Calculations on the (010) facet of AgRbH₂Br₄ in I222, #23 (8.1 Å film) with HISS (remark: doubtful: it includes the strain energy of another functional's geometry) yield a surface formation energy of 0.0 J/m².

Calculations on a (001) film of Ni4ZnO5 (about 7 Å thick ({110} on the underlying cubic axes), with Fe for the outermost Ni) with HSE06 hybrid DFT yield a largest local magnetic moment (spin contribution) of 3.475 μB.

With PET-OMat-S (machine-learned potential), we obtain for CsReCl6 in R-3 (remark: without LO-TO splitting) a highest Γ-point phonon frequency of 360 cm^-1.

With r2SCAN+SOC, we obtain for Bi₆In₈Mg in R3̄, #148 an electronic DOS in a window of about ±0.4 eV centered on the Fermi energy of 0.426 states/eV per atom.